First-principles data

DFT-LDA gives ScAgTe$_{2}$ (P$\bar{3}$m1) a volume of 24.1 Å³ per atom. hybrid DFT (HSE06) gives LaW$_{2}$Si$_{2}$C (P4/mmm) a theoretical band gap of 0.00 eV. OFR2 gives SrLaAg2Sb2 (P-3m1) (on the lattice of SrLaPd2Sb2) a density of states within about 0.2 eV of the Fermi level of 0.351 states/eV per atom. DFT (PBEsol) gives FePb (P6/mmm) a volume of 19.1 Å³ per atom. DFT (PBEsol) predicts that Ba$_{3}$Sc$_{2}$ZrSO$_{8}$ (C2/m) has a density of states within about 0.4 eV of the Fermi level of 0.539 states/eV per atom, a shear modulus (Hill average) of 58.76 GPa, a Young's modulus (Hill average) of 152.0 GPa, a highest zone-centre vibration of the computed cell of 729.3 cm⁻¹, a Poisson's ratio (Hill average) of 0.294 and a longitudinal speed of sound in a polycrystal of 6.082 km/s. DFT (PBEsol) gives YIn$_{2}$Ga$_{2}$ (I4/mmm) a density of states within about 0.2 eV of the Fermi level of 0.380 states/eV per atom, a Drude plasma energy (mean over directions) of 5.974 eV, a Drude plasma energy (in the basal plane) of 6.677 eV, a Drude plasma energy (along c) of 4.229 eV, a resistivity times mean free path, ρλ (mean over directions) of 13.81 10⁻¹⁶ Ω m² and a resistivity times mean free path, ρλ (in the basal plane) of 11.35 10⁻¹⁶ Ω m². PET-OMAD-S (machine-learned potential) predicts that ZrHfAg (P4/nmm) has a lowest optical phonon at the zone centre (negative if imaginary) of 58.29 cm⁻¹. DFT (PBEsol) gives TiPd (P4/mmm) a density of states within about 0.4 eV of the Fermi level of 1.287 states/eV per atom and a highest zone-centre vibration of the computed cell of 260.3 cm⁻¹. PET-OMat-S (machine-learned potential) gives Ba$_{2}$Ca$_{2}$BiTe$_{2}$Br (I4/mmm) a volume of 39.5 Å³ per atom. rSCAN gives RuPt$_{3}$ (Pmmm) a density of states within about 0.2 eV of the Fermi level of 1.290 states/eV per atom. r2SCAN+SOC predicts that Lu2Ti2O7 (C2/m) (+1.5% uniaxial strain along [001]) has a theoretical smallest direct gap of 4.059 eV. DFT-LDA gives Mg$_{2}$SiSe$_{4}$ (Fd$\bar{3}$m) (1.5 GPa) a volume of 21.2 Å³ per atom. SG4 gives NiGe2 (Pnnm) a density of states within about 0.2 eV of the Fermi level of 0.363 states/eV per atom. hybrid DFT (HSE06) gives V$_{2}$CuSi (P4/mmm) (fixed V$_{2}$CuAl cell) a density of states within about 0.2 eV of the Fermi level of 0.301 states/eV per atom. DFT-LDA gives Nb$_{3}$Co (Fm$\bar{3}$m) a lowest optical phonon at the zone centre (negative if imaginary) of 179.2 cm⁻¹. DFT (PBEsol) predicts that Al2CO (P-4m2) has an elastic constant C13 of 123.3 GPa, an elastic constant C33 of 158.8 GPa, an elastic constant C44 of 133.9 GPa, a Poisson's ratio (Hill average) of 0.252, a longitudinal speed of sound in a polycrystal of 9.527 km/s and a transverse speed of sound in a polycrystal of 5.484 km/s. DFT (r2SCAN) gives Ag$_{2}$HgSiS$_{2}$Te$_{2}$ (Fmm2) a density of 5.815 g/cm³, a mean distance to the nearest neighbour of 2.404 Å, a lattice constant a of 8.584 Å, a lattice constant b of 8.705 Å, a lattice constant c of 11.68 Å and a mean distance from the Si site to its 4 nearest neighbours of 2.330 Å. vdW-DF-cx gives Mg$_{2}$AuAl$_{3}$ (R$\bar{3}$m) a density of states within about 0.2 eV of the Fermi level of 0.400 states/eV per atom. DFT (PBEsol) gives BaZnAuGa2 (Imm2) a bulk modulus of 64 GPa. DFT (r2SCAN) gives ordered Cd$_{0.2}$Zn$_{0.8}$S$_{0.2}$Te$_{0.8}$ (I$\bar{4}$) a density of 5.507 g/cm³, a mean distance to the nearest neighbour of 2.528 Å, a lattice constant a of 9.557 Å, a lattice constant c of 6.051 Å and a mean distance from the Cd site to its 4 nearest neighbours of 2.803 Å. DFT (r2SCAN) predicts that TaMnIrTl (F$\bar{4}$3m) has a lattice constant a of 6.330 Å, a density of 16.56 g/cm³, a mean distance to the nearest neighbour of 2.741 Å and a mean distance from Tl to its 8 nearest neighbours of 2.741 Å. DFT-LDA predicts that HfPdNiGa (F$\bar{4}$3m) has a theoretical band gap of 0.00 eV. DFT (r2SCAN) gives Mg4SSe3 (Cm) a formation energy of -1.52 eV per atom. DFT (r2SCAN) gives LiIrS$_{2}$ (P$\bar{3}$m1) a volume of 15.9 Å³ per atom. DFT (r2SCAN) gives ordered CsHgBrI$_{1.5}$Cl$_{0.5}$ (Pm) (remark: doubtful: the cell and its end members may not have kept one structure) an energy of mixing from CsHgBrI2 and CsHgBrCl2 in the P21/m structure of 5.833 meV/atom. SCAN gives Hf2GaN (R3m) (at 10 GPa) a volume of 14.3 Å³ per atom. rVV10 predicts that Te$_{4}$Sb$_{3}$AsSe$_{2}$ (Cm) (remark: without LO-TO splitting) has a highest zone-center phonon frequency of 177 cm⁻¹. hybrid DFT (HSE06) predicts that Ag$_{2}$CdSiSe$_{3}$Te (Cm) has a volume of 27.3 Å³ per atom. HSE12s+SOC gives Zr$_{3}$SnO$_{8}$ (P$\bar{4}$3m) a volume of 11.0 Å³ per atom. HSE12 predicts that SrLaAg$_{2}$Ga$_{2}$ (P$\bar{3}$m1) (+2.4% uniaxial deformation along [11$\bar{2}$0]) has a lowest optical phonon at the zone centre (negative if imaginary) of 71.96 cm⁻¹. TASK gives Rb4AuBr2Cl (P2/m) a theoretical band gap of 5.45 eV. DFT (PBEsol) gives Ta$_{3}$Mo (Fm$\bar{3}$m) a volume of 16.9 Å³ per atom.